interstitial C at the Σ7 (321)[-111] symmetric tilt grain boundary in bcc W, one C atom per 0.38 nm² of boundary, pulled along its normal at 0 K with the lateral lattice held, 60-site bicrystal 5.5 Å across at its narrowest with boundaries 13 Å apart, strain counted from the clean bicrystal's length, tension positive by RPBE → σnn(ε = 0%) -2.4 GPa, σnn(ε = 3%) 9.3 GPa, σnn(ε = 6%) 18.4 GPa, σnn(ε = 9%) 25.7 GPa
N in an interstitial site at the Σ5 (210)[001] symmetric tilt grain boundary of fcc Cu, one N atom per 0.14 nm² of boundary, pulled along its normal at 0 K with the lateral lattice held, 30-site bicrystal 3.6 Å across at its narrowest with boundaries 12 Å apart, strain counted from the clean bicrystal's length, tension positive by PBEsol (remark: not fully relaxed; a rearranged structure's, as it has already given way in part) → σnn(ε = 45%) 10.0 GPa